formula & symmetry & case & expt. & functional & remark & result \\
\hline
Pd$_{6}$Mg$_{2}$B & Fm$\bar{3}$m, no. 225 & - & - & HSEsol & - & computed band-gap energy 0.00 eV \\
RuNi$_{2}$Ga & P4/mmm, no. 123 & - & - & PBEsol+SOC & doubtful & magnetization M 0.08 μ_B/atom \\
Mg$_{2}$RuH$_{6}$ & Fm$\bar{3}$m, no. 225 & - & - & DD-RSH-CAM & doubtful: the step to a band edge, which was taken from another method's bands, may not hold here & computed direct band gap 5.347 eV \\
BaKBiTe3 & P21/m & - & - & HSE & - & computed band-gap energy 1.95 eV \\
Pd5GaP & P4/mmm & - & - & GGA-PBEsol & - & volume per atom 14.5 A^3/atom \\
Ag2S & Cmcm & - & Ag2S (α, monoclinic, P21/c): Debye temperature = 70 K & GGA-PBEsol & - & v$_{t}$ (polycrystal) 1.160 km s⁻¹; θ$_{D}$^el 144.9 K \\
Co$_{5}$Ge$_{3}$ & Cmmm, no. 65 & - & - & GAM & doubtful: it includes the strain energy of another functional's geometry & formation energy from the elements -0.24 eV/atom \\
Fe$_{3}$Pd$_{8}$ & C2/m, no. 12 & - & - & r²SCAN & - & polycrystalline longitudinal elastic wave velocity v$_{l}$ 4.971 km s⁻¹; v$_{t}$ (polycrystal) 2.391 km s⁻¹; θ$_{D}$^el 329.4 K \\
MgCu$_{2}$SiSe$_{4}$ & I$\bar{4}$2m, no. 121 & - & - & r²SCAN & without LO-TO splitting & ω$_{max}$(Γ) 409 cm⁻¹ \\
MnZnF4 & P21212 & - & - & HSE & - & computed band-gap energy 3.89 eV \\
V3Pd7 & C2/m & no spin & - & LDA (VWN) & - & average DOS within approximately ±0.4 eV of the Fermi level 1.178 states/eV per atom \\
ScRhCoGe & F$\bar{4}$3m, no. 216 & at 15 GPa & - & MS-B86bl & - & average DOS within approximately ±0.2 eV of the Fermi level 0.285 states/eV per atom; Fermi velocity averaged over the Fermi surface 4.989 10⁵ m/s; spin polarization near E$_{F}$ 89.22 %; largest atomic spin magnetic moment 1.086 μ_B \\
ordered Mg$_{1.5}$Zn$_{0.5}$VO$_{4}$ & R$\bar{3}$m, no. 166 & +2.4% uniaxial strain along [0001] & - & r²SCAN & - & ⟨ε$_{⊥}$⟩ -0.629 % \\
HgMg2S3 & P3m1 & - & - & GGA-PBEsol & - & direction-averaged hole mass m$_{h}$ (harmonic mean) 0.365 m_0 \\
orthorhombic RuF2Br2 & Cmmm, No. 65 & - & - & HSE & not the ground state & magnetization M 0.40 μ_B/atom \\
LaY3Si4 & Pm & Amm2 order with 39% unlike pairs & - & HSE & - & average DOS within approximately ±0.4 eV of the Fermi level 0.494 states/eV per atom \\